- interstitial H near the Al2O3/In0.5Ga0.5As(110) interface, 8.0 Å into the In0.5Ga0.5As from interface 2, the lower (110) face of In0.5Ga0.5As against Al2O3, bonded to 1 As at charge +1, bonded to 1 Ga at charge -1: hybrid DFT (HSE06) (remark: one site in one model; its depth differs with its charge) spin-only total magnetic moment of the supercell, charge state +1 0.00 Bohr magnetons, nearest-neighbour distance of the H atom (H–As), q = +1 1.533 angstrom, net atomic charge on the H atom from IAO population analysis, charge state +1 -0.04 e